First-principles data

With PET-MAD-S 1.6+D3(BJ) (machine-learned potential), we obtain for BaAuTeF (P4/nmm) a lowest zone-center optical phonon frequency (negative if imaginary) of -31.15 cm-1. Calculations on Co2GeSi (P21/m) with DFT (PBEsol) yield a ΔH$_f$ of -0.45 eV per atom. Calculations on Sc3Ga2N5 (I4/mmm) (on the lattice of Sc3Al2N5) with DFT (PBEsol) yield an average distance from each atom to its closest neighbor of 2.133 Å and an average of the 6 shortest interatomic distances from the Ga site of 2.163 Å. Calculations on hafnium(IV) telluride (P$\bar{3}$m1, no. 164) (at a pressure of 6 GPa) with r2SCAN+rVV10 yield a mean atomic volume of 26.7 Å^3/atom. With DFT (PBE), we obtain for GaAs (P63/mmc) (remark: doubtful: it includes the strain energy of another functional's geometry) a ΔE relative to the ZB phase of 355.6 meV per atom. With DFT (PBEsol), we obtain for indium(III) phosphide a bulk modulus K of 67 GPa. In the lab, it shows a bulk modulus of 71.1 GPa (zincblende, ultrasonic). With MACE-MPA-0 (machine-learned potential), we obtain for RuAl2 (I4/mmm) (remark: without LO-TO splitting) a highest optical phonon frequency at Γ of 419 cm-1. Calculations on chalcopyrite copper aluminum sulfide (ε_[100] = +4.5%, uniaxial) with DFT (PBE) yield a harmonic mean of the directional hole effective masses of 0.741 m0, a strain energy per atom of 7.131 meV per atom and an axial stress under uniaxial loading (tensile positive) of 2.823 GPa. Measurements on unstrained CuAlS2 (I-42d) find a hole mass of 1.1 m_e (single crystal, heavy holes, topmost valence band V1, from exciton translation mass 1.0-1.3, exciton reflectivity analysis). Calculations on Bi$_2$Sb$_2$Se$_3$Te$_3$ (Pm, no. 6) (biaxial ε$_∥$ = -1.5%, (001) plane) with HSE06 hybrid DFT yield a calculated band-gap energy of 0.51 eV. Calculations on RuCoNi$_2$Si$_8$ (Cm, no. 8) (ε_[100] = +2%, uniaxial) with DFT (PBEsol) yield an a-axis length of 13.01 Å, a unit-cell edge length b of 3.786 Å, a cell parameter along the c axis of 6.607 Å, a ρ$_{calc}$ of 5.204 g cm⁻³, an average distance from each atom to its closest neighbor of 2.322 Å and a minimum first-shell coordination distance d$_{min}$ of Co of 2.296 Å. Calculations on Ruddlesden-Popper dibarium stannate (I4/mmm, no. 139) (biaxial ε$_∥$ = +3%, (001) plane) with RPBE yield a strain energy per atom of 15.10 meV per atom and an average in-plane stress (σ$_{xx}$ + σ$_{yy}$)/2 (tensile > 0) of 4.324 GPa. Calculations on CsRbSnI$_6$ (P4/nmm, no. 129) with DFT (PBEsol) yield a mean atomic volume of 42.3 Å^3/atom. Calculations on MnFeCoNi$_5$ (Pmm2, no. 25) (biaxial ε$_∥$ = +2.4%, (001) plane) with MEAM (force field) yield a mean atomic volume of 11.5 Å^3/atom. With DFT-LDA, we obtain for VGe$_2$Bi (R3m, no. 160) a N(E) within ~0.2 eV of E$_F$ of 0.802 states/eV per atom, an avg. Fermi velocity v$_F$ of 2.381 10⁵ m/s, a spin polarization ratio near the Fermi energy of 16.75 % and a largest on-site spin moment of 1.013 Bohr magnetons. Calculations on NbMo$_3$Se$_8$ (Pmm2, no. 25) with r2SCAN+D3(BJ) yield an a-axis length of 3.345 Å, a unit-cell edge length b of 12.85 Å, a cell parameter along the c axis of 5.794 Å, a ρ$_{calc}$ of 6.749 g cm⁻³ and an average distance from each atom to its closest neighbor of 2.537 Å. Calculations on In$_2$NSb (P3m1, no. 156) (fixed In$_2$NAs cell) with DFT (PBE) yield an average distance from each atom to its closest neighbor of 2.307 Å and an average of the 4 shortest interatomic distances from the Sb site of 2.711 Å.